DFT results

the reaction CoO(Cp)* → Co(Cp)* + O* on Co(0001)
functional: harmonic transition-state theory on RPBE//rev-vdW-DF2
remark: the barrier may be too low, as DFT didn't follow the whole path; the barrier may be far too high, as the path may not begin at the reactant's lowest pose
log10 k_fwd (s⁻¹) at 200 °C: -1.8
log10 k_fwd (s⁻¹) at 300 °C: 0.7
log10 k_fwd (s⁻¹) at 400 °C: 2.4
base-10 logarithm of the per-site reverse rate constant in s⁻¹ at 300 °C and unit coverages: -0.2

Cl_Si in the topmost plane of tetragonal WSi2(112) (Si termination), Cl shifts off the site during geometry optimization
functional: BEEF-vdW on rescaled rev-vdW-DF2 geometries
remark: the same calculation in rev-vdW-DF2 missed its lab check on pure metals; metastable, as the impurity lies lower away from the site
E_sub (Cl from HCl(g) − ½H2(g), Si to Si(s)): -0.40 eV
segregation energy ΔE_seg referenced to a like site 4.4 Å beneath the surface (negative values favour this site): -4.68 eV

dissociation of adsorbed Si2H6 into adsorbed SiH3SiH2 and H on Si-precovered Ru(0001) (11.8 Si atoms per nm²), cell cross-section 1.02 nm^2
functional: RPBE//rev-vdW-DF2
remark: the surface itself rearranges; the layer rearranges into a lower form than its reference; the layer has a lower arrangement that the search missed
reverse reaction barrier with respect to separately adsorbed products: 1.71 eV

a-InZnO (In:Zn = 1:3), Zn atom (bonded to 4 O at 1.95 to 2.02 Å) (the lower in coupling of 2 such), quenched structure 2, no defects
functional: LAK on r²SCAN geometries
remark: such values missed their lab check; a learned potential made the glass
C_Q(⁶⁷Zn): -14.9 MHz

Zr solute at the Σ17 (530)[001] symmetrical tilt GB in bcc Mo, solute coverage of one atom per 0.87 nm²
functional: PBEsol
remark: the same calculation in r2SCAN missed its lab check
solute binding energy at the most stable site relative to a substitutional site in bulk Mo, negative if bound: -0.64 eV

MoSi2 (space group I4/mmm), free-standing 0.47 nm diameter [110] nanowire, 6 atoms per repeat, as Mo2Si4, 300 K, current along the wire
functional: r2SCAN
remark: not checked against measurements; partly reconstructed from the ideal cut; magnetic here, unlike the bulk, perhaps spuriously; functionals differ widely on its moments; its moments gain little, and may vanish with more k-points; very sensitive to the Fermi level
conductance in the ballistic limit: 0.796 G₀
area-normalized ballistic conductance: 0.348 ×10¹⁵ S/m²
per-area ballistic conductance ratio (G/A)/(G/A)_bulk: 3.09
electrical conductivity normalized to the bulk value for the same constant relaxation time: 1.67
ballistic conductance fraction max(G↑, G↓)/(G↑ + G↓): 50 %

fcc Rh(111) after random deposition of 8.0 F atoms per nm² and a subsequent anneal, 2 structures sampled and averaged, surface repeat unit of 100 Å²
functional: LAK + Boltzmann transport
remark: the same calculation in r2SCAN missed its lab check
surface diffuseness 1 − p (0 = fully specular): 0.933
thickness-normalised excess resistivity Δρ·d for one surface of a thick film: 4.83 μΩ cm nm

HF-mediated Ge–Si bond scission in the SiGe model cluster GeF3-SiH3 in water, associative alternative to the lowest reaction path identified, at 1 M etchant with 3 more explicit waters
functional: ωB97M-V/SMD//B3LYP-D4
remark: this method missed its lab check; ωB97M-V's barriers for Ge and SiGe are far above those from measured etch rates
ΔG‡ at 25 °C (maximum rise in G from the reactants or any prior minimum): 182.4 kJ/mol

amorphous SiO2 surface with an OH density of 4.1 nm⁻², bis(cyclopentadienyl)cobalt adsorbed on a full inhibitor layer of (dimethylamino)trimethylsilane (bound by SiMe3(NMe2) + H* → SiC3H9* + C2H7N; 2.8 per nm²), less one molecule per cell,, simulation cell cross-section 1.45 nm²
functional: transition-state theory on HSE06-D3(BJ)//r²SCAN+rVV10
remark: not checked against measurements; one patch of a glass that a learned potential made; the slab has a lower form; with estimated vibrations
Arrhenius activation energy of molecular desorption at 250 °C: 0.66 eV
decadic logarithm of the molecular desorption rate constant in s⁻¹ at 150 °C: 8.3
decadic logarithm of the molecular desorption rate constant in s⁻¹ at 250 °C: 9.8
decadic logarithm of the molecular desorption rate constant in s⁻¹ at 350 °C: 10.8

gas-phase dissociative ionization e⁻ + ReO2(NMe2) → ReO(NMe2)⁺ + O + 2 e⁻
functional: r²SCAN-D4//ωB97X-D3(BJ)
remark: not checked against measurements
0 K thermochemical limit for the reaction: 14.65 eV

GeO2 glass, reaction Ge-O + HF → Ge-F + H-O of one molecule with one Ge-O bond, scission of a representative 1.75 Å bond, with 4 O around the attacked germanium and 2 Ge subtending 132° at the leaving oxygen
functional: r²SCAN+rVV10
remark: a learned potential made the glass; the attacked bond doesn't fully break
ZPVE contribution to the reaction energy ΔEr (w.r.t. the gas-phase reactant and guest-free glass): 0.10 eV

cubic SrTiO3 (space group Pm-3m), Ru on Sr's site, with the pure elements as reservoirs
functional: r²SCAN with HSE06 band edges
remark: not checked against measurements
defect formation enthalpy with the Fermi energy at midgap: 6.83 eV
favored charge state for the Fermi level at the gap center: 2 e

V_O near the a-HfO2/a-In3GaZn2O8 interface, 1.4 Å into the amorphous HfO2 from interface 2, total charge 0, reaction: the O vacancy + H2 → 2 H on its cations
functional: r²SCAN+rVV10
remark: one path at one site in one model; the H2 is bound to the site; the start is hardly a minimum; not checked against measurements
initial-state energy, EIS, with the lone neutral site and H2 in the gas phase as the energy zero: 0.91 eV

δ-Ga3Ni5, cell chosen so that a < b
functional: HSE06
remark: not checked against measurements; this method has a lower state, which isn't used
AFS (sum of spin-up and spin-down): 23.5 Å⁻²
⟨vF⟩: 6.07 ×10⁵ m/s
density of states at the Fermi level: 0.319 states/(eV atom)

amorphous Al2O3 with 7.2 OH per nm², 1,3-dimethylimidazol-2-ylidene adsorbed, 1.11 nm² cell
functional: r²SCAN+rVV10
remark: one patch of a glass that a learned potential made; the slab has a lower form
minimum interatomic distance between C of the adsorbed molecule and Al of the substrate surface: 2.09 angstrom
net QTAIM (Bader) charge of the adsorbed species: 0.04 e

fluorine-on-oxygen substitutional defect in amorphous indium-gallium-zinc oxide (In:Ga:Zn molar ratio of 3:1:2), where the removed O had bonds to Zn (1.98 Å), Ga (2.01 Å) and In (2.08 and 2.18 Å)
functional: HSE06 (relaxed in HSE06)
remark: a learned potential made the glass; not checked against measurements; one site in one model; may include the glass's own relaxation
transition level ε(+/-) measured down from the CBM: -0.48 eV